r2SCAN+D3(BJ) gives Zr$_2$PSe$_2$ in C2/m, no. 12 an average volume per atom of 22.2 A^3/atom.

r2SCAN predicts that MgHg$_3$S$_3$Te in Pmn2$_1$, no. 31 (with the lattice vectors of CdHg$_3$S$_3$Te) (remark: without LO-TO splitting) has a highest phonon wavenumber at q = 0 (without LO–TO splitting) of 323 1/cm.